First-principles data

ωB97M-V/SMD//B3LYP-D4 with no outer waters predicts that aqueous [Zn(C10H13N2O8)]⁻ (distorted octahedral, singlet, ligand bound by 2 amine N and 4 carboxyl O, protonated at carboxyl O; ligand, in any protonation state: ethylenediaminetetraacetate) has a partial charge on Zn from IAO population analysis of 1.53 e, an intrinsic atomic orbital charge on the ethylenediaminetetraacetate ligand of -2.53 e and an IAO partial charge of the most positively charged hydrogen atom of 0.439 e.